Ag(100) surface carrying 24.1 adsorbed fluorine atoms per nm², with no termination before adsorption, reaction 1/2 F2(g) → F(surface), 1.33 nm^2 surface supercell by RPBE//r²SCAN+rVV10 (remark: r2SCAN+rVV10 missed its lab check; a rebuilt layer, which a real surface needn't reach) → mean reaction energy (from zero up to this coverage) -1.94 eV, mean reaction energy (from 18.1 per nm² up to this coverage) -1.65 eV
HF/α-Al2O3(1-102) adsorption system (1.6 molecules nm⁻², initially clean surface), reaction HF(g) → HF(surface, split or whole), 1.22 nm^2 surface supercell by r²SCAN+rVV10 (remark: not checked against measurements) → mean reaction energy (from zero up to this coverage) -2.30 eV, mean reaction energy (from 0.8 per nm² up to this coverage) -2.34 eV